compound, system, functional, remark, result
the second transition state in the aqueous cleavage of the Si-H bond of Si(SiH3)2F-H (a cluster model of silicon) by acid hydrolysis with H3O⁺, "3 further explicit waters, etchant at 1 mol/L, associative path; at this point: Si-H breaks and 2 H transfers", B3LYP-D4/C-PCM, -, distance between the central Si and the leaving H 1.734 angstrom; imag. freq. (abs. value) 836 cm⁻¹
the transition state of the gas-phase ligand exchange WH2Cp2 + SiH2I2 → WHCp2I + SiH3I, singlet path, ωB97X-D3(BJ), -, r_Si–H (forming bond) 1.49 angstrom; Mayer bond order between the bond-forming Si and H atoms 0.70
vapor-phase ligand metathesis of SiBr4 with SiH2Cl2 giving SiHBr3 and SiHBrCl2, -, ωB97X-D3(BJ), -, "newly formed Si–H bond distance in product 1 1.47 angstrom; Si-H Mayer BO (bond formed, product 1) 0.94; Hirshfeld atomic charge of silicon in product 1 0.28 e; distance between the newly bonded Si and Br atoms in the second product 2.19 angstrom; MBO of the newly formed Si–Br bond in product 2 1.21; net charge on Si in the second product from Hirshfeld population analysis 0.33 e"
"protonolysis of SiH2(N(CH3)2)(OH) by H2O in the gas phase, yielding SiH(N(CH3)2)(OH)2 and H2", -, ωB97X-D3(BJ), -, r(Si–H) of the reacting bond in the first reactant 1.49 angstrom; MBO(Si–H) for the reacting bond in the first reactant 0.94; Hirshfeld charge of Si in the first reactant 0.41 e; H–O interatomic distance for the bond undergoing reaction in the second reactant 0.96 angstrom; H–O Mayer bond order in the second reactant (reacting bond) 1.00
intermediate in the aqueous oxidation of the Si-H bond of SiF3-H by H2O2 with HF, "3 further explicit waters, etchant at 1 mol/L, its parts already together, multistep oxidation; at this point: adduct", B3LYP-D4/C-PCM, -, distance between the central Si and the leaving H 1.476 angstrom; interatomic distance between Si and O in the new bond 1.812 angstrom; angle subtended at the central atom by the added group and the leaving group 82 deg
the gas-phase insertion SiH(CH3)3 + SiF2 → CH3Si(CH3)2SiHF2, -, ωB97X-D3(BJ), -, r(Si–H) of the reacting bond in the first reactant 1.49 angstrom; MBO(Si–H) for the reacting bond in the first reactant 0.94; Hirshfeld charge of Si in the first reactant 0.36 e
the gas-phase oxidative addition Pt(CH3)2(CO) + SiH2Cl2 → PtH(SiHCl2)(CH3)2(CO), -, ωB97X-D3(BJ), the bond is only partly broken in the product, "silicon–hydrogen distance across the broken bond in the product 1.79 angstrom; Si-H Mayer BO (cleaved bond, product) 0.42; d(Pt–Si) of the new bond in the product 2.31 angstrom; MBO of the newly formed Pt–Si bond in the product 0.76; d(Pt–H) of the new bond in the product 1.66 angstrom; MBO of the newly formed Pt–H bond in the product 0.51"
transition state of the gas-phase oxidative addition Rh(C2H4)Cp + SiHCl3 → RhH(SiCl3)(C2H4)Cp, on the S = 0 spin surface, ωB97X-D3(BJ), -, bond-breaking Si···H distance 1.48 angstrom; MBO of the breaking Si–H bond 0.88; r_Rh–Si (forming bond) 3.11 angstrom; Mayer bond order between the bond-forming Rh and Si atoms 0.09; r_Rh–H (forming bond) 2.31 angstrom; Mayer bond order between the bond-forming Rh and H atoms 0.07
vapor-phase ligand metathesis of PtHF5 with SiH4 giving PtH2F4 and SiH3F, -, ωB97X-D3(BJ), -, Si–H interatomic distance for the bond undergoing reaction in the second reactant 1.48 angstrom; Si–H Mayer bond order in the second reactant (reacting bond) 0.96; Si Hirshfeld charge (reactant 2) 0.29 e
the intermediate in the aqueous cleavage of the Si-H bond of Si(OSiH3)2(SiH3)-H (a cluster model of silicon's native oxide) by F⁻ with NH4⁺, "3 further explicit waters, etchant at 1 mol/L, its parts already together, associative path; at this point: adduct", B3LYP-D4/C-PCM, -, distance between the central Si and the leaving H 1.482 angstrom; interatomic distance between Si and F in the new bond 1.865 angstrom; angle subtended at the central atom by the added group and the leaving group 86 deg
fourth intermediate in the aqueous oxidation of the Si-H bond of SiF3-H by H2O2 with F⁻, "3 further explicit waters, etchant at 1 mol/L, its parts already together, multistep oxidation; at this point: adduct", B3LYP-D4/C-PCM, -, distance between the central Si and the leaving H 1.500 angstrom; interatomic distance between Si and O in the new bond 1.841 angstrom; angle subtended at the central atom by the added group and the leaving group 84 deg
the second intermediate in the aqueous cleavage of the Si-H bond of SiH3-H by OH⁻ with N(CH3)4⁺, "3 further explicit waters, etchant at 1 mol/L, its parts already together, associative path; at this point: with the bond broken and a new group on the center", B3LYP-D4/C-PCM, -, distance between the central Si and the leaving H 3.468 angstrom; interatomic distance between Si and O in the new bond 1.644 angstrom; angle subtended at the central atom by the added group and the leaving group 35 deg